First-principles data

Sc2NiAl in Pmm2 by optB86b-vdW → average volume per atom 17.5 Å³/atom
LaNi2Ag3 in P6/mmm by r²SCAN+rVV10 → average volume per atom 17.8 Å³/atom